First-principles data

Calculations on substitutional Hf_Si near the interface of SiO₂ on a Si₃N₄ substrate (1.3 Å into the amorphous SiO2 from interface 2, at a site bonded to 1 N + 3 O) with TASK (remark: one site in one model; shallow levels aren't counted) yield a lowest-formation-energy charge state across the whole amorphous Si₃N₄ band gap of 0.00 e.